Simulation summary

Q: What does r2SCAN+rVV10 give for the etch step HCl(g) → Cl (on 1 Ti) + H (on 1 O) (HCl splitting its H-Cl bond, starting over Ti and O) on hydroxylated anatase TiO₂(001), with 4.7 terminal OH per nm² (1.28 nm² surface cell) (remark: not checked against measurements; other bonds change too)?
A: The reaction energy of the same dissociation from separated reactants to the lowest-energy product found (bonding may differ from the equation) is -0.70 eV.